First-principles data

trigonal Hf<sub>2</sub>Ni<sub>4</sub>ZnAl (P-3m1, trigonal), Al-site Fe, 1/4 substitution by DFT-PBEsol → density of states within about 0.4 eV of the Fermi level 0.619 states/eV per atom, spin polarisation near the Fermi level -5.67 %, net spin moment of the cell 2.308 μB, largest spin moment on one atom 2.485 μB
tetragonal TiWNiCu (P4mm, tetragonal), Ti-site Zr, 25% Zr doping by SOGGA → spin polarisation near the Fermi level 0.93 %
tetragonal Ti<sub>2</sub>NiPtAl<sub>10</sub> (I4/mmm, tetragonal) by HSEsol → computed band gap 0.00 eV
NiTeO (P4/nmm), Al substituting for Ni, 1 in 8 by hybrid DFT (HSE06) → largest spin moment on one atom 1.575 μB
monoclinic Ni<sub>2</sub>Al<sub>9</sub> (P2<sub>1</sub>/c, monoclinic), neutral antisite Al on the Ni sublattice, 44-site supercell, μ_Al at the Al-rich limit by SevenNet-l3i5 (machine-learned potential) → formation energy 0.72 eV
TiSe, (11-20) film, about 8 Å thick, with Te for the outermost Se by BLYP → density of states within about 0.2 eV of the Fermi level 0.932 states/eV per atom
monoclinic Zr<sub>4</sub>BN<sub>2</sub> (P2<sub>1</sub>/m, monoclinic), N-site P, 1/8 substitution by DFT (r2SCAN) → substitution energy 2.09 eV
tetragonal LaRu<sub>2</sub>GeSi(100) (I4mm, tetragonal), 4.2 Å slab by PET-MAD-S 1.6 (machine-learned potential) → surface energy 1.92 J/m²
trigonal MnS<sub>2</sub> (P-3m1, trigonal) by SCAN+rVV10 → density of states within about 0.2 eV of the Fermi level 0.102 states/eV per atom, spin polarisation near the Fermi level 70.91 %, largest spin moment on one atom 3.162 μB; vs observed: MnS2 (pyrite, Pa-3): ordered moment 5 μB (for Mn)
trigonal TaSnSSe<sub>3</sub> (P3m1, trigonal), S-site Bi, 1/4 substitution by DFT (LDA) (remark: doubtful: it includes the strain energy of another functional's geometry) → substitution energy 2.53 eV
monoclinic AgGa<sub>4</sub>Al<sub>3</sub>(010) (C2/m, monoclinic), 4.3 Å slab by DFT (r2SCAN) (remark: doubtful) → density of states within about 0.2 eV of the Fermi level 0.375 states/eV per atom
rhombohedral TiZn<sub>6</sub>(0001) (R-3m, rhombohedral), 13.8 Å slab by DFT (LDA) (remark: doubtful: it includes the strain energy of another functional's geometry) → surface energy 1.63 J/m²
monoclinic Pd<sub>5</sub>AuIn<sub>6</sub> (P2/m, monoclinic), neutral Pd vacancy (site 2 of 3), 24-atom host supercell by DFT (r2SCAN) → mean outward shift of the defect site's first shell of neighbours -0.036 Å, largest shift of a host atom 0.115 Å
orthorhombic ordered Zr<sub>0.5</sub>Ti<sub>0.5</sub>NiSi (Amm2, orthorhombic) by optPBE-vdW → density of states within about 0.4 eV of the Fermi level 0.728 states/eV per atom
monoclinic VSnS<sub>2</sub>Se<sub>2</sub> (Pm, monoclinic) by BEEF-vdW (remark: doubtful: it includes the strain energy of another functional's geometry) → formation energy -0.49 eV per atom
monoclinic Mo<sub>2</sub>Sn<sub>3</sub>Te<sub>10</sub> (C2/m, monoclinic) by hybrid DFT (HSE06) (remark: doubtful: it includes the strain energy of another functional's geometry) → formation energy -0.06 eV per atom